* In2GaAsSb2 in P3m1: PBE (remark: without LO-TO splitting) top optical phonon 202 cm-1
* Ga1 O6 Sb1 Sr2 in P4/mmm: MACE-MPA-0 (machine-learned potential) bulk modulus 138 GPa